First-principles data

compound & symmetry & system & functional & remark & result \\
\hline
Mg3Hg2Se5 & I-4m2, tetragonal & - & r2SCAN with spin–orbit coupling & The undoped crystal's own electrons and holes change the coefficient by 10 μV/K or more up to 10¹⁸ per cm³ at 900 K, and the second set's often at heavier doping and lower temperature too. Those values hang on the gap, and on giving electrons and holes the same relaxation time. r2SCAN usually makes a gap too narrow. HSE06 gives these bands a gap of 1.35 eV & undoped conductivity over relaxation time (600 K) 0.00051 ×10¹⁸ per Ω m s; undoped conductivity over relaxation time (900 K) 0.018 ×10¹⁸ per Ω m s \\
BABF & P-62c, hexagonal & - & DFT (r2SCAN) & - & largest shear thickness coupling k2 0.5 %; largest clamped film e31f 0.20 C/m²; largest harvesting figure 0.5 GPa \\
Dy3InC & Pm-3m, cubic & hole-type charge carriers & r2SCAN with spin–orbit coupling & The undoped crystal's own electrons and holes change the coefficient by 10 μV/K or more up to 10²⁰ per cm³ at 300 K, up to 10²⁰ at 600 K and up to 10²¹ at 900 K, and the second set's often at heavier doping and lower temperature too. Those values, of which some even have their sign reversed, hang on the overlap, and on giving electrons and holes the same relaxation time. r2SCAN can close a real gap. In the DFT code and without spin-orbit coupling, HSE06 gives these bands no gap & Seebeck coefficient at 600 K (doping 1e+18 per cm³) -33 μV/K; Seebeck coefficient at 600 K (doping 1e+19 per cm³) -30 μV/K; Seebeck coefficient at 600 K (doping 1e+20 per cm³) 1 μV/K; Seebeck coefficient at 600 K (doping 1e+21 per cm³) 96 μV/K \\
Ba2AgSb & Fm-3m, cubic & - & r2SCAN+rVV10 & - & mean phonon frequency (Ba) 72 cm-1; mean phonon frequency (Ag) 51 cm-1; mean phonon frequency (Sb) 86 cm-1 \\